{"formula": "PbSnTe2", "sg": "R-3m, No. 166", "xc": "DFT-r2SCAN", "calculated bandgap energy [eV]": 0.60}
{"formula": "ordered Ge0.5Si2.5N4", "sg": "Pm, No. 6", "case": "-1.2% uniaxial strain along [001]", "xc": "HSE06@PBE", "calculated bandgap energy [eV]": 5.59}
{"formula": "NaH2N", "sg": "I-4", "case": "at 2 GPa", "xc": "optB88-vdW", "calculated bandgap energy [eV]": 2.14}
{"formula": "Li2BiAsO6", "sg": "P4/m, No. 83", "xc": "DFT-PBEsol", "calculated bandgap energy [eV]": 0.00}
{"formula": "SnPtS4", "sg": "C2/m, No. 12", "case": "on the lattice of SnPtSe4", "xc": "HSEsol", "calculated bandgap energy [eV]": 1.22}
{"formula": "AuCu2In", "sg": "F-43m", "case": "on the lattice of AuCu2Ti", "xc": "r²SCAN+rVV10", "calculated bandgap energy [eV]": 0.00}
{"formula": "ordered Ta0.5Nb0.5N", "sg": "P2/m, No. 10", "case": "at 12 GPa", "xc": "DFT (LDA)", "calculated bandgap energy [eV]": 0.00}
{"formula": "Ni4ZnPb", "sg": "P-6m2, No. 187", "xc": "DFT-PBEsol", "calculated bandgap energy [eV]": 0.00}
{"formula": "ordered InAl0.5Ga0.5O3", "sg": "R3, No. 146", "case": "-3% biaxial strain in the (0001) plane", "xc": "GW (G0W0 from PBE)", "calculated bandgap energy [eV]": 3.74}
{"formula": "VW2TaO8", "sg": "Cmm2, No. 35", "xc": "LAK", "calculated bandgap energy [eV]": 0.00}
{"formula": "K4TiSe4", "sg": "P-43m, No. 215", "xc": "DFT-PBE", "calculated bandgap energy [eV]": 2.13}
{"formula": "GeSe2", "sg": "P6222", "experiment": "GeSe2 (amorphous): optical gap 2.18 eV (298 K, Tauc gap)", "xc": "HSE03", "calculated bandgap energy [eV]": 0.70}
{"formula": "3R-copper aluminum oxide", "xc": "DFT-HSE06", "calculated bandgap energy [eV]": 3.32}
{"formula": "Sb2AsPSe8", "case": "2D sheet", "xc": "HSE06@PBE", "calculated bandgap energy [eV]": 1.13}
{"formula": "corundum-type rhodium(III) oxide", "case": "+3% biaxial strain in the (0001) plane, other dimensions held", "experiment": "unstrained Rh2O3 (I, R-3c): band gap 1.4 eV", "xc": "DFT-HSE06", "calculated bandgap energy [eV]": 2.25}
{"formula": "ordered Hf0.5Zr0.5S2", "sg": "P-3m1, No. 164", "case": "+1.6% biaxial strain in the (0001) plane", "xc": "GW (G0W0 from PBE)", "calculated bandgap energy [eV]": 1.65}